DFT results

According to HSE06@PBE, BiO6Pb2Ta in Amm2, orthorhombic (under biaxial strain of -0.75% in the (001) plane) has a computed bandgap energy of 2.27 eV. At the GW (G₀W₀@PBE) level, ordered ZnS0.5Se0.5 in P-4m2, tetragonal shows a computed bandgap energy of 2.66 eV. At the HSE06@PBE level, AlSbO4 in P3221 shows a computed bandgap energy of 4.51 eV. At the PBE0 level, chalcopyrite CuInSe2 in I-42d, tetragonal shows a computed bandgap energy of 1.05 eV. In experiments on it, the band gap is 1.03 eV.